Calculated properties

Task: estimate the r2SCAN+rVV10 result for an adsorbed Au6 cluster on the basal plane of monolayer 1T-SnS2 (lowest flat-lying form).
Answer: shortest Au-Au distance in the cluster 2.65 Å, distance to the nearest surface S atom 2.39 Å, total Bader charge of the cluster 0.11 e, Σm_Hirshfeld over the cluster atoms (spin only) 0.0 Bohr magnetons and adhesion energy from a single-point free-cluster reference at the supported geometry (positive if bound) 2.79 eV